{"compound": "perovskite CaSnO3(100)/Cu3TaS4(110)", "method": "r2SCAN+rVV10", "shortest nearest-neighbor distance across the interface [angstrom]": 1.97}
{"compound": "Fm-3m LaTe(100) on Amm2 La4O4Se3(110)", "method": "r2SCAN+rVV10", "shortest nearest-neighbor distance across the interface [angstrom]": 2.15, "interfacial dipole energy [eV]": -0.664}